DFT results

cubic InCu4Ca (No. 216), r2SCAN structure by LAK + Boltzmann transport with a constant mean free path (remark: the same calculation in r2SCAN missed its lab check; the mean Hall coefficient's sign depends on the scattering that is assumed) → apparent carrier density from the size of the mean Hall coefficient at 295 K 27.0 ×10²² cm⁻³, Hall mobility at 295 K per nm of mean free path 0.193 cm²/(V s)
orthorhombic Rh2CaB2 (No. 70), r2SCAN structure, axes a < b < c by PBEsol + Boltzmann transport with a constant mean free path (remark: the same calculation in r2SCAN missed its lab check) → apparent carrier density from the size of the mean Hall coefficient at 295 K 0.904 ×10²² cm⁻³, Hall mobility at 295 K per nm of mean free path 1.77 cm²/(V s)
oP10-CrB4, r2SCAN structure, axes c < a < b by r2SCAN + Boltzmann transport with a constant mean free path (remark: this method missed its lab check; the bands' parts of the mean Hall coefficient nearly cancel, so unequal scattering could change even its sign; so anisotropic that a polycrystal's value can lie far from the mean) → apparent carrier density from the size of the mean Hall coefficient at 295 K 1.05 ×10²² cm⁻³, Hall mobility at 295 K per nm of mean free path 1.29 cm²/(V s)
monoclinic Pt3Nb (No. 11), r2SCAN structure, axes a < b < c by r2SCAN with spin–orbit coupling + Boltzmann transport with a constant mean free path (remark: the same calculation in r2SCAN missed its lab check; the mean Hall coefficient's sign depends on the scattering that is assumed; so anisotropic that a polycrystal's value can lie far from the mean) → apparent carrier density from the size of the mean Hall coefficient at 295 K 1.37 ×10²² cm⁻³, Hall mobility at 295 K per nm of mean free path 1.68 cm²/(V s)
tetragonal V8N (No. 136), r2SCAN structure by LAK + Boltzmann transport with a constant mean free path (remark: the same calculation in r2SCAN missed its lab check; so anisotropic that a polycrystal's value can lie far from the mean) → apparent carrier density from the size of the mean Hall coefficient at 295 K 3.46 ×10²² cm⁻³, Hall mobility at 295 K per nm of mean free path 1.86 cm²/(V s)
rhombohedral Zr3O (No. 155), r2SCAN structure by r2SCAN with spin–orbit coupling + Boltzmann transport with a constant mean free path (remark: the same calculation in r2SCAN missed its lab check; so anisotropic that a polycrystal's value can lie far from the mean) → apparent carrier density from the size of the mean Hall coefficient at 295 K 1.75 ×10²² cm⁻³, Hall mobility at 295 K per nm of mean free path 0.843 cm²/(V s)
orthorhombic NiHfP (No. 62), r2SCAN structure, axes b < a < c by HSE06 + Boltzmann transport with a constant mean free path (remark: the same calculation in r2SCAN missed its lab check) → apparent carrier density from the size of the mean Hall coefficient at 295 K 2.07 ×10²² cm⁻³, Hall mobility at 295 K per nm of mean free path 1.35 cm²/(V s)
SrCo2Al9 (P6/mmm), r2SCAN structure by LAK + Boltzmann transport with a constant mean free path (remark: the same calculation in r2SCAN missed its lab check) → apparent carrier density from the size of the mean Hall coefficient at 295 K 0.582 ×10²² cm⁻³, Hall mobility at 295 K per nm of mean free path 3.14 cm²/(V s)